Calculations on a C atom (in a molecule with no bond to the surface; bonded to 2 H and 2 C; one of 2 alike) of intact adsorbed Ru(EtCp)2 on amorphous HfO2 with 6.7 OH per nm² (coverage 0.84 per nm²) with r2SCAN ΔSCF on r2SCAN+rVV10 geometries (remark: its lab check passed, but had no case like this; one small patch, and a learned potential made the glass) yield a C 1s binding energy (referenced to the vacuum level of the adsorbate-free surface, calibrated to one measured line) of 289.69 eV.